First-principles data

With HSE06, we obtain for the Na–Na complex (NaMg–NaMg) in MgO (space group Fm-3m, no. 225) (charge -1, spin 1/2, about C2v symmetry, nucleus: Na with 6 O at 2.21 to 2.30 Å, part of the defect, 2.3 Å from the atom with the most spin, mean of 2 alike) (remark: HSE06, which gave the structure, may spread the hole too far; the isotropic part lacks core polarization) a ²³Na HFC principal value A_i (smallest in magnitude) of -2.52 MHz, a principal component of the sodium-23 hyperfine interaction with the second-largest magnitude of -11.2 MHz and a ²³Na HFC principal value A_i (largest in magnitude) of -11.3 MHz.